First-principles data

SiGeBi₂Se₆ (space group P31m, #157)
functional: r²SCAN+rVV10
remark: doubtful: it includes the strain energy of another functional's geometry
enthalpy of mixing ΔH_mix from the P3̄1m end members SiBiSe₃ and GeBiSe₃: -1.497 meV/atom